{"compound": "amorphous 46.4HfO2·43.1MgO·10.5La2O3", "method": "r²SCAN", "remark": "a learned potential made the glass", "total dielectric constant (electronic + ionic)": 17.9}